{"compound": "HfMoN", "space_group": "P4/nmm", "method": "r²SCAN", "principal plasma energy ratio ħω_p,mid/ħω_p,max": 1, "solar absorptivity of a planar surface [%]": 50, "daylight transmittance at a film thickness of 200 nm [%]": 0.00, "localised surface plasmon Q factor (−ε1/ε2) for 555 nm light": 0.00, "reflectivity at 555 nm [%]": 38, "variation of reflectance R with polarisation at 555 nm [points]": 3}
{"compound": "L10 PdZn", "space_group": "P4/mmm", "method": "r²SCAN", "principal plasma energy ratio ħω_p,mid/ħω_p,max": 0.70, "solar absorptivity of a planar surface [%]": 32, "daylight transmittance at a film thickness of 10 nm [%]": 39, "localised surface plasmon Q factor (−ε1/ε2) for 532 nm light": 0.341, "reflectivity at 532 nm [%]": 54, "variation of reflectance R with polarisation at 532 nm [points]": 18}
{"compound": "Nd4GeTe3", "space_group": "I4/mmm", "method": "r²SCAN", "principal plasma energy ratio ħω_p,mid/ħω_p,max": 1, "solar absorptivity of a planar surface [%]": 61, "daylight transmittance at a film thickness of 10 nm [%]": 50, "localised surface plasmon Q factor (−ε1/ε2) for 633 nm light": 0.00, "reflectivity at 633 nm [%]": 28, "variation of reflectance R with polarisation at 633 nm [points]": 10}
{"compound": "ordered Hf0.5Ti0.5Pd3", "space_group": "P6_3/mmc", "method": "r²SCAN", "principal plasma energy ratio ħω_p,mid/ħω_p,max": 0.73, "solar absorptivity of a planar surface [%]": 42, "daylight transmittance at a film thickness of 200 nm [%]": 0.00, "localised surface plasmon Q factor (−ε1/ε2) for 555 nm light": 0.00, "reflectivity at 555 nm [%]": 61, "variation of reflectance R with polarisation at 555 nm [points]": 3}
{"compound": "TiCoGa5", "space_group": "P4/mmm", "method": "r²SCAN", "principal plasma energy ratio ħω_p,mid/ħω_p,max": 1, "solar absorptivity of a planar surface [%]": 46, "daylight transmittance at a film thickness of 200 nm [%]": 0.00, "localised surface plasmon Q factor (−ε1/ε2) for 555 nm light": 0.00, "reflectivity at 555 nm [%]": 49, "variation of reflectance R with polarisation at 555 nm [points]": 12}
{"compound": "Sc2AlSi2", "space_group": "P4/mbm", "method": "r2SCAN+rVV10", "principal plasma energy ratio ħω_p,mid/ħω_p,max": 0.97, "solar absorptivity of a planar surface [%]": 47, "daylight transmittance at a film thickness of 10 nm [%]": 18, "localised surface plasmon Q factor (−ε1/ε2) for 633 nm light": 0.00, "reflectivity at 633 nm [%]": 50, "variation of reflectance R with polarisation at 633 nm [points]": 5}
{"compound": "KZr5S8", "space_group": "C2/m", "method": "r²SCAN", "principal plasma energy ratio ħω_p,mid/ħω_p,max": 0.62, "solar absorptivity of a planar surface [%]": 62, "daylight transmittance at a film thickness of 200 nm [%]": 5, "localised surface plasmon Q factor (−ε1/ε2) for 555 nm light": 0.00, "reflectivity at 555 nm [%]": 14, "variation of reflectance R with polarisation at 555 nm [points]": 7}
{"compound": "InSb4Te7", "space_group": "P-3m1", "method": "r2SCAN+rVV10", "principal plasma energy ratio ħω_p,mid/ħω_p,max": 1, "solar absorptivity of a planar surface [%]": 35, "daylight transmittance at a film thickness of 10 nm [%]": 9, "localised surface plasmon Q factor (−ε1/ε2) for 633 nm light": 0.00, "reflectivity at 633 nm [%]": 65, "variation of reflectance R with polarisation at 633 nm [points]": 3}
{"compound": "Sc2FeSi2", "space_group": "C2/m", "method": "r²SCAN", "principal plasma energy ratio ħω_p,mid/ħω_p,max": 0.88, "solar absorptivity of a planar surface [%]": 48, "daylight transmittance at a film thickness of 10 nm [%]": 29, "localised surface plasmon Q factor (−ε1/ε2) for 633 nm light": 0.00, "reflectivity at 633 nm [%]": 50, "variation of reflectance R with polarisation at 633 nm [points]": 4}
{"compound": "CaAu6Bi2", "space_group": "P3m1", "method": "r2SCAN+rVV10", "principal plasma energy ratio ħω_p,mid/ħω_p,max": 1, "solar absorptivity of a planar surface [%]": 41, "daylight transmittance at a film thickness of 10 nm [%]": 16, "localised surface plasmon Q factor (−ε1/ε2) for 1550 nm light": 0.00, "reflectivity at 1550 nm [%]": 62, "variation of reflectance R with polarisation at 1550 nm [points]": 0}
{"compound": "CrGa2", "space_group": "P4/mmm", "method": "r²SCAN", "principal plasma energy ratio ħω_p,mid/ħω_p,max": 1, "solar absorptivity of a planar surface [%]": 53, "daylight transmittance at a film thickness of 10 nm [%]": 18, "localised surface plasmon Q factor (−ε1/ε2) for 633 nm light": 0.00, "reflectivity at 633 nm [%]": 46, "variation of reflectance R with polarisation at 633 nm [points]": 22}
{"compound": "Th5Sn4", "space_group": "P6_3/mcm", "method": "r2SCAN+rVV10", "principal plasma energy ratio ħω_p,mid/ħω_p,max": 0.51, "solar absorptivity of a planar surface [%]": 42, "daylight transmittance at a film thickness of 10 nm [%]": 19, "localised surface plasmon Q factor (−ε1/ε2) for 633 nm light": 0.00, "reflectivity at 633 nm [%]": 56, "variation of reflectance R with polarisation at 633 nm [points]": 1}